Computed values

Formula  Symmetry  Functional  Remark  Result
L12 AuPd3  -  PET-OMAD-S (machine-learned potential)  without LO-TO splitting  top zone-centre optical mode 209 cm⁻¹
PtIr3GeSi3  Pm  GGA-PBE  -  theoretical density 12.79 g/cm3; mean nearest-neighbour distance 2.421 Å; lattice parameter a 5.548 Å; cell length b 3.486 Å; unit-cell parameter c 6.236 Å; β (conventional cell) 90.28 °
CoCrMo3Hf9  P6_3/mmc, #194  GGA-PBE  -  mean atomic volume 19.2 Å^3/atom
TaCu3Se2Te2  Cmm2, #35  GGA-PBEsol  -  lattice parameter a 8.022 Å; cell length b 8.241 Å; unit-cell parameter c 5.717 Å; theoretical density 6.896 g/cm3; mean nearest-neighbour distance 2.470 Å